Calculated properties

Crystal & System & Method & Remark & Result \\
\hline
clean GaN (10$\bar{1}$0) facet & reaction Si (adatom) + Ga (top layer) → Si (top layer) + Ga (adatom) (an adatom's exchange into the top layer), 1.32 nm² slab cell & r2SCAN+rVV10 & not checked against measurements & reaction energy ΔE -1.49 eV \\
the reaction SiCl4* → SiCl3* + Cl* on Si-terminated HfSi(210) (axes b < c < a) & - & rev-vdW-DF2 & not checked against measurements & ΔE$_{r}$ (each adsorbed species calculated separately) -2.24 eV \\
a-HfO$_{2}$ with an OH site density of 6.7 sites/nm² & reaction HfCl4 → HfCl3* + Cl* at a full inhibitor layer of butylphosphonic acid (bound by BuPO3H2 + OH* → PC4H10O3* + H2O; 3.3 per nm²), less one molecule per cell,, lateral cell area: 1.19 nm² & optB88-vdW//r2SCAN+rVV10 & not checked against measurements; one patch of a glass that a learned potential made & ΔE$_{rxn}$ (separated reactants → adsorbed products) -1.84 eV \\
amorphous Al2O3 with 7.2 OH per nm² & reaction [C6H6N]* + GaMe3 → Me* + [C6H6N]GaMe2 (GaMe3 = trimethylgallium) at a full inhibitor layer of aniline (bound by aniline + OH* → C6H6N* + H2O; 4.5 per nm²), less one molecule per cell,, 1.11 nm² cell & optB88-vdW//r2SCAN+rVV10 & not checked against measurements; one patch of a glass that a learned potential made; the slab has a lower form & ΔE$_{rxn}$ (separated reactants → adsorbed products) 0.18 eV; reaction energy from the separated reactants to the separated products 0.77 eV \\
bond-breaking step that turns adsorbed CH$_{3}$CHCHC(CH$_{3}$)O into adsorbed CH$_{3}$CCHC(CH$_{3}$)O plus hydrogen adatom on Al/Sc-terminated Al$_{3}$Sc(111) & - & rev-vdW-DF2 & not checked against measurements & ΔE$_{r}$ (each adsorbed species calculated separately) -0.17 eV \\
fluorinated w-ZnO(10$\bar{1}$0) (11.9 F/nm²) & ligand transfer F* + SOCl2 → Cl* + SOFCl, which hands Cl to a top Zn atom (originally bonded to 4 F and 1 O), lateral cell area of 1.34 nm² & ωB97M-V//r2SCAN+rVV10 & not checked against measurements; the product has a lower form; the surface is metastable, as it has a lower form & reaction energy from the separated reactants to the separated products 0.17 eV; energy of the desorbed gaseous product relative to its adsorbed state 0.63 eV \\
the reaction BHBr* → BH* + Br* on Mo(321) & - & r2SCAN+rVV10//rev-vdW-DF2 & not checked against measurements & ΔE$_{r}$ (each adsorbed species calculated separately) -1.88 eV \\
AlN(0001) slab in which three of every four top aluminum atoms carry NH$_{2}$ and the fourth carries NH$_{3}$ & reaction N-H* + Ru(cymene)(chd) → N-Ru(cymene)(chd·H)* (Ru(cymene)(chd) = (1,3-cyclohexadiene)(p-cymene)ruthenium), lateral cell area: 1.00 nm² & HSE06-D3(BJ)//r2SCAN+rVV10 & not checked against measurements; includes a surface proton's move; the polar slab has an unscreened field & reaction energy from the separated reactants to the adsorbed products, with the surface annealed 0.48 eV \\